Calculated properties

monoclinic HfO2 (P21/c), interstitial C, net spin 1 μB at charge +1 and 0 μB at charge 0 / DFT (r2SCAN) / mass-weighted displacement ΔQ between the charge states (+1/0) 2.59 amu^½ Å / largest displacement of an atom between the charge states (+1/0) 0.28 Å